Simulation summary

| compound | space group | system | method | effective mass of electrons [mₑ] |
|---|---|---|---|---|
| Ga5InP6 | #156 | in the Ga5InAs6 lattice | DFT (r2SCAN) | 0.07 |